Simulation summary

scalar-relativistic ωB97M-V gives an isolated pair of neutral B and Sn atoms (lowest electronic state found, relative to the separate atoms) (remark: not checked against measurements) an E_int at R = 0.125 Å of 11358.7 eV, an E_int at R = 0.15 Å of 8279.4 eV, an E_int at R = 0.2 Å of 4881.5 eV, an E_int at R = 0.25 Å of 3072.3 eV, an E_int at R = 0.3 Å of 2019.1 eV and an E_int at R = 0.35 Å of 1386.9 eV.

scalar-relativistic r²SCAN predicts that the isolated neutral Tc–Sb diatomic system (lowest electronic state found, relative to the separate atoms) (remark: not checked against measurements) has an E_int at R = 0.35 Å of 8532.2 eV, an E_int at R = 0.4 Å of 5862.3 eV, an E_int at R = 0.45 Å of 4214.7 eV, an E_int at R = 0.5 Å of 3131.3 eV, an E_int at R = 0.6 Å of 1797.2 eV and an E_int at R = 0.7 Å of 1034.0 eV.

scalar-relativistic CCSD(T) gives the isolated neutral Sc–Ta diatomic system (lowest electronic state found, relative to the separate atoms) (remark: not checked against measurements) an E_int at R = 0.9 Å of 219.6 eV.

scalar-relativistic MP2 gives the isolated neutral He–W diatomic system (lowest electronic state found, relative to the separate atoms) (remark: not checked against measurements; lacks spin-orbit coupling, which matters here) an E_int at R = 1.2 Å of 8.435 eV, an E_int at R = 1.3 Å of 5.502 eV, an E_int at R = 1.4 Å of 3.705 eV, an E_int at R = 1.5 Å of 2.627 eV, an E_int at R = 1.6 Å of 1.948 eV and an E_int at R = 1.8 Å of 1.047 eV.